First-principles data

HSE06 hybrid DFT predicts that a Cu_Mg center in MgIn8 (No. 139) (on 1 of 4 sublattice sites) has a near-Fermi-level density of states (DOS, window half-width ≈ 0.4 eV) of 0.402 states/eV per atom.

GGA-PBEsol predicts that an Ir_Cu center in theta-Al2Cu (6.25% Ir substitution) has a near-Fermi-level density of states (DOS, window half-width ≈ 0.4 eV) of 0.374 states/eV per atom.

GGA-PBEsol predicts that a Ta_Mo center in NbMoSi2C4 (No. 156) (on 1 of 4 sublattice sites) has a near-Fermi-level density of states (DOS, window half-width ≈ 0.4 eV) of 0.409 states/eV per atom.

GGA-PBEsol predicts that Fe8N (No. 139) (remark: doubtful) has a near-Fermi-level density of states (DOS, window half-width ≈ 0.4 eV) of 0.829 states/eV per atom.

HSE06 hybrid DFT gives Sn substituting for Ga in Zr3Ru4Ga (R-3m) (1 in 4) a near-Fermi-level density of states (DOS, window half-width ≈ 0.4 eV) of 0.290 states/eV per atom.

DFT-LDA gives a Zr_Ge (q = 0) center in Zr5Ge3N (No. 193) (periodic cell with 36 atoms) a near-Fermi-level density of states (DOS, window half-width ≈ 0.4 eV) of 0.511 states/eV per atom.

HISS gives an O_i (q = 0) center in NbTi5C6 (No. 164) (periodic cell with 48 atoms) a near-Fermi-level density of states (DOS, window half-width ≈ 0.4 eV) of 0.137 states/eV per atom.

r2SCAN meta-GGA gives a Ru_Li (q = 0) center in LiSr2RuO6 (No. 225) (periodic cell with 40 atoms) a near-Fermi-level density of states (DOS, window half-width ≈ 0.4 eV) of 0.572 states/eV per atom.

EV93 predicts that CoNiCu6Al4 (C2/m) has a near-Fermi-level density of states (DOS, window half-width ≈ 0.4 eV) of 0.536 states/eV per atom, a spin polarization around the Fermi energy of -35.60 % and a largest atomic spin magnetic moment of 1.775 μ_B.

r2SCAN+SOC gives a W_Ti center in Hf2Nb2TiC5 (No. 160) (on 1 of 4 sublattice sites) a near-Fermi-level density of states (DOS, window half-width ≈ 0.4 eV) of 0.279 states/eV per atom.

r2SCAN+SOC predicts that Ti3S4Se2 (P3m1) has a near-Fermi-level density of states (DOS, window half-width ≈ 0.4 eV) of 0.225 states/eV per atom.

MS-PBEl gives an Y_i (q = 0) center in SrY2Al9 (No. 166) (periodic cell with 48 atoms) a near-Fermi-level density of states (DOS, window half-width ≈ 0.4 eV) of 0.450 states/eV per atom.

vdW-DF3-opt2 predicts that Ti6In2N (No. 123) has a near-Fermi-level density of states (DOS, window half-width ≈ 0.4 eV) of 1.159 states/eV per atom.

HSE06 hybrid DFT gives a Fe_Mn center in G-phase MnAl12 (on 1 of 4 sublattice sites) a near-Fermi-level density of states (DOS, window half-width ≈ 0.4 eV) of 0.229 states/eV per atom.

r2SCAN meta-GGA predicts that a 2D sheet of Nb3WTe8 has a near-Fermi-level density of states (DOS, window half-width ≈ 0.4 eV) of 0.653 states/eV per atom.

r2SCAN meta-GGA gives a Te_S center in La2SeS (No. 123) (on 1 of 8 sublattice sites) a near-Fermi-level density of states (DOS, window half-width ≈ 0.4 eV) of 0.573 states/eV per atom.

GGA-PBEsol gives Sc2NO (No. 15) a near-Fermi-level density of states (DOS, window half-width ≈ 0.4 eV) of 0.256 states/eV per atom.

GGA-PBEsol predicts that a neutral Rh vacancy in SrMgRh4 (F-43m) (24-atom cell) has a near-Fermi-level density of states (DOS, window half-width ≈ 0.4 eV) of 1.048 states/eV per atom.

r2SCAN meta-GGA predicts that Sr3LaPd4As4 (No. 12) (remark: doubtful) has a near-Fermi-level density of states (DOS, window half-width ≈ 0.4 eV) of 0.442 states/eV per atom and an excess enthalpy over a mechanical mixture of P63/mmc LaPdAs and P63/mmc SrPdAs of -7.038 meV/atom.

HSE06+D3(BJ) gives 1T'-tantalum ditelluride a near-Fermi-level density of states (DOS, window half-width ≈ 0.4 eV) of 0.268 states/eV per atom.

GGA-PBEsol gives a Hf_Al center (12-fold site) in Fe5Al8 (No. 217) (on 1 of 16 sublattice sites) a near-Fermi-level density of states (DOS, window half-width ≈ 0.4 eV) of 0.649 states/eV per atom, a spin polarization around the Fermi energy of -45.97 %, a total spin magnetic moment of the cell of 13.69 μ_B and a largest atomic spin magnetic moment of 1.762 μ_B.

optB88-vdW predicts that a Se_S center (site 1 of 4) in TaSn3S8 (No. 10) (on 1 of 16 sublattice sites) has a near-Fermi-level density of states (DOS, window half-width ≈ 0.4 eV) of 0.169 states/eV per atom.

DFT-LDA predicts that a S_Se (q = 0) center in MoVS3Se (No. 25) (periodic cell with 24 atoms) has a near-Fermi-level density of states (DOS, window half-width ≈ 0.4 eV) of 0.554 states/eV per atom.

r2SCAN meta-GGA gives In3NAsSb (No. 8) a near-Fermi-level density of states (DOS, window half-width ≈ 0.4 eV) of 0.161 states/eV per atom.

r2SCAN meta-GGA gives an In_Sr (q = 0) center (17-fold site) in Sr3Ag2In9 (No. 12) (periodic cell with 28 atoms) a near-Fermi-level density of states (DOS, window half-width ≈ 0.4 eV) of 0.294 states/eV per atom.

HISS gives a Ga_Nb center in C15 NbCr2 (on 1 of 8 sublattice sites) a near-Fermi-level density of states (DOS, window half-width ≈ 0.4 eV) of 0.461 states/eV per atom.

HSEsol predicts that a Sn_Nb center in Nb3Mo5 (No. 229) (on 1 of 12 sublattice sites) has a near-Fermi-level density of states (DOS, window half-width ≈ 0.4 eV) of 0.546 states/eV per atom.

vdW-DF-C09 predicts that Au6Ag5Ge (No. 71) has a near-Fermi-level density of states (DOS, window half-width ≈ 0.4 eV) of 0.303 states/eV per atom.

r2SCAN meta-GGA predicts that a Sb_Ga center in V2GaC MAX phase (on 1 of 8 sublattice sites) has a near-Fermi-level density of states (DOS, window half-width ≈ 0.4 eV) of 0.594 states/eV per atom.

HSE06+D3(BJ) gives Hf2Nb2S5Te3 (No. 6) a near-Fermi-level density of states (DOS, window half-width ≈ 0.4 eV) of 0.379 states/eV per atom.

SCAN+rVV10 gives HfTa2Si2 (P4/mbm) a near-Fermi-level density of states (DOS, window half-width ≈ 0.4 eV) of 0.262 states/eV per atom.

GGA-PBEsol gives an O_i (q = 0) center in Hf4GaSnN2 (No. 187) (periodic cell with 32 atoms) a near-Fermi-level density of states (DOS, window half-width ≈ 0.4 eV) of 0.337 states/eV per atom.